DFT results

r2SCAN-L run on Nb2CN [Cmc21], As substituting for N, 1 in 8 finished: electronic DOS in a window of about ±0.4 eV centered on the Fermi energy = 0.551 states/eV per atom
MS-B86bl run on Cr4VTe8 [P-3m1] finished: electronic DOS in a window of about ±0.4 eV centered on the Fermi energy = 0.421 states/eV per atom, spin polarization near the Fermi level = 60.66 %, highest spin moment of any atom = 3.315 Bohr magnetons
vdW-DF2 run on TiScMgS4 [Imma] finished: electronic DOS in a window of about ±0.4 eV centered on the Fermi energy = 0.428 states/eV per atom, spin polarization near the Fermi level = 67.59 %, highest spin moment of any atom = 0.755 Bohr magnetons
HSE06 run on Ta2WTi2C5 [R-3m] finished: electronic DOS in a window of about ±0.4 eV centered on the Fermi energy = 0.254 states/eV per atom
HSE06 run on TlNi3Y2Ge4 [P-4m2] finished: electronic DOS in a window of about ±0.4 eV centered on the Fermi energy = 0.295 states/eV per atom
r2SCAN run on Nb2ZrC3 [Immm], point defect V(C)× (site 1 of 2), simulation box of 30 atoms finished: electronic DOS in a window of about ±0.4 eV centered on the Fermi energy = 0.301 states/eV per atom
optB88-vdW run on Al2Cu4Y [I4/mmm], point defect Au(Cu), 1/16 substitution finished: electronic DOS in a window of about ±0.4 eV centered on the Fermi energy = 0.363 states/eV per atom
r2SCAN run on Cu9ScMg2 [C2/m] finished: electronic DOS in a window of about ±0.4 eV centered on the Fermi energy = 0.458 states/eV per atom
OFR2 run on Mg2CdY3Cu3 [Amm2] finished: electronic DOS in a window of about ±0.4 eV centered on the Fermi energy = 0.779 states/eV per atom, mixing energy relative to MgYCu and CdYCu in the P-62m structure = -5.292 meV/atom
AM05 run on GaIrZr4 [P4/mcc] finished: electronic DOS in a window of about ±0.4 eV centered on the Fermi energy = 1.223 states/eV per atom
r2SCAN+SOC run on ThIr2Ge2 [P4/nmm], neutral Ir vacancy (5-fold site), 40-atom cell finished: electronic DOS in a window of about ±0.4 eV centered on the Fermi energy = 0.470 states/eV per atom
PBEsol run on Ga2CoTi6 [P-62m] finished: electronic DOS in a window of about ±0.4 eV centered on the Fermi energy = 1.183 states/eV per atom, shear modulus (VRH average) = 65.45 GPa, Hill Young's modulus EH = 169.0 GPa, c11 = 228.6 GPa, c12 = 105.7 GPa, c13 = 85.60 GPa
r2SCAN run on Ag3TeS3 [P21/m] finished: electronic DOS in a window of about ±0.4 eV centered on the Fermi energy = 0.212 states/eV per atom
TM run on Rh2MgSi [Cmcm] finished: electronic DOS in a window of about ±0.4 eV centered on the Fermi energy = 0.520 states/eV per atom
r2SCAN+SOC run on Al3Ga2RuSc3 [P31m], point defect Zn(Ga), 1/6 substitution finished: electronic DOS in a window of about ±0.4 eV centered on the Fermi energy = 0.560 states/eV per atom
HISS run on SnZnRhRu [F-43m] finished: electronic DOS in a window of about ±0.4 eV centered on the Fermi energy = 0.213 states/eV per atom